Simulation summary

We ran PET-OMat-S (machine-learned potential) on Ni3Cu4 (No. 12) (uniaxial strain ε = +1.5% along [010]) and found that its elastic strain energy is 1.317 meV per atom and its σ (uniaxial, tension positive) is 2.383 GPa. When Ga7P5As2 (R3m) (-1.5% biaxial strain in the (10-10) plane) is calculated with PBE, the elastic strain energy is 5.201 meV per atom and the average in-plane normal stress (+ tensile, − compressive) is -2.479 GPa.